Simulation summary

| Formula | Symmetry | Functional | Remark | Computed electronic band gap [eV] |
|---|---|---|---|---|
| ErAgTe₂ | #166 | HSE06 | doubtful | 1.63 |
| SnPb₂BaTe₄ | #10 | r²SCAN | - | 0.96 |